Calculated properties

Within PBEsol, LaO6Sc2Y (I-42m) ((110) plane strained biaxially by +1.5%) is found to have a cell parameter a of 5.597 Å, a lattice parameter c of 8.131 Å, a volumetric mass density of 5.397 g/cm^3, a nearest-neighbor distance averaged over all atoms of 2.128 Å, a distance from oxygen to the closest atom in its first coordination shell of 2.032 Å and a longest O bond length in the first coordination shell of 2.102 Å.
CeCu2GeSi (I4mm) ((100) plane strained biaxially by -0.8%) was studied in PBEsol, where its lattice parameter c equals 9.760 Å, its volumetric mass density equals 7.585 g/cm^3, its nearest-neighbor distance averaged over all atoms equals 2.506 Å, its distance from copper to the closest atom in its first coordination shell equals 2.340 Å, its longest Cu bond length in the first coordination shell equals 2.426 Å and its out-of-plane strain ε⊥ for the (100) orientation equals 0.516 %.
AlInN3Sc (Imm2) was studied in PET-OMat-S (machine-learned potential), where its mean atomic volume equals 11 Å³/atom.
VWC (Pmn21) (+1.6% uniaxial strain along [100]) was studied in MACE-MPA-0 (machine-learned potential), where its mean atomic volume equals 12 Å³/atom.